Within r2SCAN+U, AcMn3Cr4O12 (Im-3) is found to have an abs(C_Q) for Cr of 0.454 MHz, a highest nuclear quadrupole resonance frequency of chromium of 0.227 MHz, an electric field gradient V_zz at Ac of 0.00 ×10²¹ V/m², an electric field gradient V_zz at O of -6.07 ×10²¹ V/m², a η_Q(O) of 0.11 and an abs(C_Q) for O of 3.76 MHz. Within r2SCAN, AgCoNa2H6 (P-3m1) is found to have an abs(C_Q) for Co of 27.8 MHz, a highest nuclear quadrupole resonance frequency of cobalt of 5.96 MHz, an electric field gradient V_zz at Ag of -21.1 ×10²¹ V/m², a η_Q(Ag) of 0.00, an electric field gradient V_zz at H of 0.94 ×10²¹ V/m² and a η_Q(H) of 0.15. Within r2SCAN, AlFeMnCr (R3m) is found to have an abs(C_Q) for Al of 1.28 MHz and a highest nuclear quadrupole resonance frequency of aluminum of 0.383 MHz. SrMg2ZnGe (I4mm) was studied in r2SCAN, where its abs(C_Q) for Mg equals 3.77 MHz, its highest nuclear quadrupole resonance frequency of magnesium equals 1.06 MHz, its electric field gradient V_zz at Zn equals -4.42 ×10²¹ V/m², its η_Q(Zn) equals 0.00, its abs(C_Q) for Zn equals 13.0 MHz and its highest nuclear quadrupole resonance frequency of zinc equals 3.91 MHz. Within r2SCAN, Ho2SbO2 (I4/mmm) is found to have an abs(C_Q) for O of 0.754 MHz and a highest nuclear quadrupole resonance frequency of oxygen of 0.226 MHz. Within r2SCAN, Cr4V3Nb (P4/mmm) is found to have an abs(C_Q) for Cr of 2.52 MHz and a highest nuclear quadrupole resonance frequency of chromium of 1.28 MHz. Within r2SCAN, AlGaV (I4/mmm) is found to have an abs(C_Q) for Ga of 22.0 MHz, a highest nuclear quadrupole resonance frequency of gallium of 11.0 MHz, an electric field gradient V_zz at Al of -2.21 ×10²¹ V/m², a η_Q(Al) of 0.00, an abs(C_Q) for Al of 7.83 MHz and a highest nuclear quadrupole resonance frequency of aluminum of 2.35 MHz. Within r2SCAN, In2Pt9Mo (P4/mmm) is found to have an abs(C_Q) for In of 23.6 MHz and a highest nuclear quadrupole resonance frequency of indium of 3.93 MHz.